{"formula": "interstitial Ge in amorphous Cu50Ta50", "case": "largest-void insertion with ionic relaxation, mean of the per-site values", "xc": "PBEsol on r2SCAN geometries", "remark": "not checked against measurements; a learned potential made the glass", "E_sol (ref. bulk Ge) [eV]": -0.34, "solution energy at the saddle point of the lowest-barrier hop, relative to bulk Ge [eV]": 0.53}
{"formula": "aluminium trifluoride", "case": "recoil event initiated on the fluorine sublattice, α-AlF3 lattice, atom bound to 2 Al, 176-atom simulation cell, 0 K, knock-on along [0.76 0.24 -1 0.91], 28° from the nearest bond direction, trajectory line passing 0.7 Å from the F atom 5.0 Å in front", "xc": "r2SCAN molecular dynamics", "remark": "not checked against measurements", "threshold displacement energy for any permanent damage [eV]": 44.8, "TDE for Frenkel pair production (PKA or any other atom) [eV]": 44.8}
{"formula": "the reactant complex of the gas-phase abstraction Al(C2H5)3 + H → Al(C2H4)(C2H5)2 + H2", "case": "doublet", "xc": "r2SCAN-D4//ωB97X-D3(BJ)", "remark": "not checked against measurements", "enthalpy relative to the separated reactants at 298 K [kJ mol⁻¹]": -89.3}
{"formula": "one gallium atom on an unsupported 1H-WSe2 monolayer with two neighbouring columns of selenium removed", "case": "adsorption configuration, supercell of 77 atoms excluding the adatom", "xc": "r2SCAN+rVV10", "absolute HOMO level on the vacuum scale, atom side [eV]": -5.13, "energy of the lowest unoccupied state referenced to the atom-side vacuum level [eV]": -4.63}
{"formula": "w-aluminium nitride", "case": "Ca–Zn defect pair (CaAl–ZnAl), charge -1, spin 1/2, about Cs symmetry, nucleus: N with 2 Al at 1.85 to 1.86 Å, 1 Zn at 2.03 Å and 1 Ca at 2.19 Å, with the most spin", "xc": "PBEsol on HSE06 geometries", "a_iso(¹⁴N) [MHz]": 16.4, "nitrogen-14 anisotropic hyperfine parameter (A∥ − a)/2 [MHz]": 25.7, "¹⁴N quadrupole coupling constant e²qQ/h [MHz]": 3.55, "Voronoi spin population of the atom [electrons]": 0.547}
{"formula": "Al(CH2CHCH2)Cl2* → Al(CH2CHCH2)Cl* + Cl* on the Al-terminated Ni2Al3(10-11) surface", "xc": "RPBE//rev-vdW-DF2", "remark": "this method puts whole depositions too far uphill", "energy of reaction with all species adsorbed separately [eV]": -0.51}
{"formula": "thermal ALD of NiSi on Ni/Si-terminated NiSi(111) from Ni(Me-amd)2, then SiH2Cl2", "case": "doses: 10 Pa for 2 s then 100 Pa for 10 s, with 5 s purges, Me-amd: N,N'-dimethylacetamidinate", "xc": "a mean-field microkinetic model on r2SCAN+rVV10//rev-vdW-DF2 (worse than guessing on published processes)", "remark": "this model missed its lab check; growth from the precursor alone may be false; the precursor already loosens a ligand as it lands; the model has no sink for the precursor's carbon, so any that stays limits growth; unlimited, CVD-like growth from an endless supply of gas, off the film's composition, with solid C favoured; not yet steady", "net GPC (Ni, 300 °C) [atoms/nm²]": 300, "net GPC (Si, 300 °C) [atoms/nm²]": 0.00, "net GPC (Ni, 400 °C) [atoms/nm²]": 140, "net GPC (Si, 400 °C) [atoms/nm²]": 0.00}
{"formula": "Ta_Zn-doped Zn2SnO4 (P4122) at 12.5% site fraction, 3.1×10²¹ Ta/cm³", "case": "uncharged dopants in a regular array, each next to 6 oxygen atoms, r2SCAN lattice as before doping, point symmetry 1 at the dopant, SOC ignored", "xc": "HSE06 on r2SCAN geometries", "remark": "not checked against measurements; one dopant per cell can't show mixed charge states", "free-carrier-to-dopant ratio n_free/N_dop (carriers in host bands)": 0.00}
{"formula": "nitrided SiO2 on the polar faces of 4H-SiC", "case": "Si atom (bonded to 4 O at 1.61 to 1.75 Å; 2.5 Å from the defect's centre; 4.6 Å into the amorphous SiO2 from the interface at the Si face (0001) of 4H-SiC) at an O vacancy (charge +1; spin moment 1 μB; 5.4 Å into the amorphous SiO2 from the interface at the C face (000-1) of 4H-SiC) in a stack", "xc": "PBEsol ΔSCF on HSE06 geometries", "remark": "atoms' shifts narrowly missed their lab check; one small model of the interface; the carrier is trapped on other atoms nearby; the frozen core made Si's shifts 12% too large in test molecules; not converged with the cell's size", "Si 2p core-level shift in the initial-state approximation, with respect to the same atom in the absence of the defect [eV]": 1.38}
{"formula": "hydroxyl-covered monoclinic ZrO2(-111) with a bridging OH density of 4.5 × 10¹⁴ cm⁻²", "case": "surface Zr atom (bonded to 6 O, and to O of the adsorbate; 1.3 Å below the adsorbate-free surface's top heavy atom) beside reacted dicobalt hexacarbonyl tert-butylacetylene (rearranged), adsorbed at an areal density of 0.75/nm²", "xc": "HSE06 ΔSCF on r2SCAN+rVV10 geometries", "remark": "its lab check passed, but had no case like this; other products may be lower; less sure for a transition metal in a compound", "Zr 3d5/2 chemical shift referenced to the substrate's own Zr 3d5/2 line [eV]": 0.11}
{"formula": "amorphous Si3N4 surface terminated with 4.3 NH2 and 4.3 NH per nm²", "case": "etch step (*N)3Si(OH) + H2O(g) → (*N)2Si(OH)2 + *NH (H2O breaking the Si-N back bond, with a neighbouring group of the surface as the proton's relay), reacting Si: initial d(Si-O) = 1.65 Å, d(Si-N) = 1.73, 1.78, 1.79 Å, 1.73 Å bond broken, 1.16 nm² supercell", "xc": "r2SCAN+rVV10", "remark": "one patch of a glass that a learned potential made; one site of one small amorphous model; the surface is metastable, as it has a lower form", "vacuum-referenced highest occupied eigenvalue of the slab prior to the step [eV]": -4.58, "E_LUMO (slab, before reaction, vs. vacuum) [eV]": -0.79}
{"formula": "hafnium(IV) silicate", "sg": "I4_1/amd, No. 141", "case": "F–Ti defect pair (FO–TiHf), charge 0, spin 1/2, about Cs symmetry, nucleus: Ti with 7 O at 2.01 to 2.33 Å, part of the defect and with the most spin", "xc": "r2SCAN on HSE06 geometries", "Voronoi spin population of the atom [electrons]": 0.921}
{"formula": "interstitial H near the interface of GeO2 on Ge(111)", "case": "1.5 Å into the amorphous GeO2 from interface 1, bonded to 1 O at charge +1, bonded to 1 O at charge -1", "xc": "HISS", "remark": "one site in one model; the H stays a proton, with its electrons on the stack's own atoms; the same calculation in HSE06 missed its lab check", "Hubbard U of the defect level, U_eff, with q = 0 as the middle charge state [eV]": 0.25}
{"formula": "SnS-type monolayer of SnGeSe2 (Ge and Se above, Sn and Se below)", "case": "homogeneous switching at fixed cell", "xc": "r2SCAN+rVV10", "remark": "not checked against measurements", "polarization switching barrier [meV per 4-atom cell]": 288.33}
{"formula": "amorphous GeSe2", "case": "reaction Ge-Se + H2O → Ge-OH + H-Se of one molecule with one Ge-Se bond, at one 2.41 Å bond picked for a low transition state, with the attacked Ge bonded to 4 Se, and the leaving Se to 2 Ge at an angle of 108° to the bond", "xc": "PBE0-D3(BJ) on r2SCAN+rVV10 geometries", "remark": "barely checked against measurements; a learned potential made the glass; probably about 0.2 eV too low, to judge by coupled cluster on molecules; the highest of 2 saddles", "saddle-point energy (isolated molecule + pristine glass taken as zero) [eV]": 0.40, "ΔE‡ relative to the molecule's lowest minimum beside the bond [eV]": 0.80}
{"formula": "Ta solute at the Σ9(221)[1-10] STGB in fcc Rh", "case": "Rh substitutional site, 3.6 Å off the boundary plane, 1 solute/0.87 nm²", "xc": "r2SCAN", "remark": "this method missed its lab check", "impurity segregation energy with respect to the substitutional position in bulk Rh (negative = attractive) [eV]": -0.21}